Computed values

## Hf2SnSe6 [P-3m1], +0.5% biaxial strain in the (0001) plane
PET-MAD-S 1.6+D3(BJ) (machine-learned potential) results
E(ε) − E(0): 0.531 meV atom⁻¹
mean in-plane normal stress in the tension-positive convention: 0.657 GPa

## half-Heusler AsCoZr, (001) biaxial strain, ε = -2.4%
PET-OMat-S (machine-learned potential) results
E(ε) − E(0): 18.66 meV atom⁻¹
mean in-plane normal stress in the tension-positive convention: -7.913 GPa